DFT results

## solid Sn(dmae)2, molecular crystal, space group Aea2, 2 formula units per primitive cell
rev-vdW-DF2 results
remark: this method missed its lab check on differences between like compounds; this functional's sublimation energies depend on the pseudopotentials
static sublimation energy (no vibrations): 97.1 kJ/mol
sublimation enthalpy at 298 K: 92.5 kJ/mol
energy to separate the crystal into unrelaxed molecules: 99.9 kJ/mol
energy change of a free molecule on relaxing from its shape in the crystal: -2.8 kJ/mol

## solid C22H49N3Si3 (SMILES C[Si](C)(C)N(C(=NC1CCCCC1)N([Si](C)(C)C)[Si](C)(C)C)C1CCCCC1), molecular solid, space group: P-1, formula units per primitive cell: 2
r²SCAN-D4//rev-vdW-DF2 results
remark: the same calculation in rev-vdW-DF2 missed its lab check on differences between like compounds
static sublimation energy (no vibrations): 120.2 kJ/mol
sublimation enthalpy at 298 K: 117.6 kJ/mol
D4 dispersion part of the static sublimation energy: 92.0 kJ/mol

## solid Ga(C14H28NSi3)(Et)2 (C14H28NSi3 has SMILES C[Si](C)(C)[C-]([Si](C)(C)C)[Si](C)(C)c1ccccn1), molecular solid, space group: P-1, formula units per primitive cell: 2, packing: hypothetical, from the Al analog
PBE0-D4//rev-vdW-DF2 results
remark: the same calculation in rev-vdW-DF2 missed its lab check on differences between like compounds
static sublimation energy (no vibrations): 119.7 kJ/mol
sublimation enthalpy at 298 K (estimated as the static energy minus 2RT): 114.8 kJ/mol
D4 dispersion part of the static sublimation energy: 131.5 kJ/mol

## sublimation Zn2(C6H10NS2)4(s) → Zn2(C6H10NS2)4(g) (C6H10NS2 has SMILES S=C([S-])N1CCCCC1), molecular solid, P-1, 1 f.u. per primitive cell
r²SCAN-D4//rev-vdW-DF2 results
remark: the same calculation in rev-vdW-DF2 missed its lab check on differences between like compounds
static sublimation energy (no vibrations): 243.9 kJ/mol
sublimation enthalpy at 298 K (estimated as the static energy minus 2RT): 238.9 kJ/mol
D4 dispersion part of the static sublimation energy: 149.2 kJ/mol

## sublimation 1/2 In2(C8H18As)2(Et)4(s) → InAsC12H28(g) (C8H18As has SMILES CC(C)(C)[As-]C(C)(C)C), molecular solid, space group: P2/c, formula units per primitive cell: 2
r²SCAN-D4//rev-vdW-DF2 results
remark: the same calculation in rev-vdW-DF2 missed its lab check on differences between like compounds
static sublimation energy (no vibrations): 163.7 kJ/mol
sublimation enthalpy at 298 K (estimated as the static energy minus 2RT): 158.7 kJ/mol

## solid Mo(C4H6)3 (C4H6 has SMILES C=CC=C), molecular crystal, space group P63/m, 2 formula units per primitive cell, an ordered model of a disordered crystal
r²SCAN-D4//rev-vdW-DF2 results
remark: the same calculation in rev-vdW-DF2 missed its lab check on differences between like compounds
static sublimation energy (no vibrations): 85.7 kJ/mol
sublimation enthalpy at 298 K: 81.0 kJ/mol
D4 dispersion part of the static sublimation energy: 57.6 kJ/mol

## sublimation 1/2 Ga2(NMe2)4(Me)2(s) → GaC5H15N2(g), molecular crystal, P21/c, Z = 4 (primitive cell), ordered model of the disordered structure
rev-vdW-DF2 results
remark: this method missed its lab check on differences between like compounds; this functional's sublimation energies depend on the pseudopotentials
static sublimation energy (no vibrations): 133.1 kJ/mol
sublimation enthalpy at 298 K: 127.8 kJ/mol

## solid Ru(C5Me5)(C6H5BN) (C6H5BN has SMILES N#CB1C=CC=C[CH-]1), molecular crystal, space group P21/c, 4 formula units per primitive cell
rev-vdW-DF2 results
remark: this method missed its lab check on differences between like compounds; this functional's sublimation energies depend on the pseudopotentials
static sublimation energy (no vibrations): 131.6 kJ/mol
sublimation enthalpy at 298 K (estimated as the static energy minus 2RT): 126.6 kJ/mol
energy to separate the crystal into unrelaxed molecules: 138.0 kJ/mol
energy change of a free molecule on relaxing from its shape in the crystal: -6.4 kJ/mol

## crystalline Sn(C14H22N2), molecular crystal, space group Cmcm, 2 formula units per primitive cell
r²SCAN+rVV10//rev-vdW-DF2 results
remark: the same calculation in rev-vdW-DF2 missed its lab check on differences between like compounds
static sublimation energy (no vibrations): 118.1 kJ/mol
sublimation enthalpy at 298 K: 115.1 kJ/mol

## solid Pb(C9H10NS2)2 (C9H10NS2 has SMILES CN(Cc1ccccc1)C(=S)[S-]), molecular solid, space group: P2/c, formula units per primitive cell: 2
rev-vdW-DF2 results
remark: this method missed its lab check on differences between like compounds; this functional's sublimation energies depend on the pseudopotentials
static sublimation energy (no vibrations): 208.4 kJ/mol
sublimation enthalpy at 298 K (estimated as the static energy minus 2RT): 203.5 kJ/mol
energy to separate the crystal into unrelaxed molecules: 230.6 kJ/mol
energy change of a free molecule on relaxing from its shape in the crystal: -22.1 kJ/mol

## solid Gd(C12H22NO2)3 (C12H22NO2 has SMILES CCC(C=C([O-])C(C)(C)C)=NCCOC), molecular crystal, space group P-1, 2 formula units per primitive cell, hypothetical packing copied from the Nd analogue
PBE0-D4//rev-vdW-DF2 results
remark: the same calculation in rev-vdW-DF2 missed its lab check on differences between like compounds
static sublimation energy (no vibrations): 146.4 kJ/mol
sublimation enthalpy at 298 K (estimated as the static energy minus 2RT): 141.4 kJ/mol
D4 dispersion part of the static sublimation energy: 186.3 kJ/mol

## solid Zr(C9H18NO)3(NMe2) (C9H18NO has SMILES CC(C)(C)N=C([O-])C(C)(C)C), molecular crystal, P21/c, Z = 4 (primitive cell), ordered model of the disordered structure
rev-vdW-DF2 results
remark: this method missed its lab check on differences between like compounds; this functional's sublimation energies depend on the pseudopotentials
static sublimation energy (no vibrations): 157.9 kJ/mol
sublimation enthalpy at 298 K (estimated as the static energy minus 2RT): 152.9 kJ/mol
energy to separate the crystal into unrelaxed molecules: 170.2 kJ/mol
energy change of a free molecule on relaxing from its shape in the crystal: -12.3 kJ/mol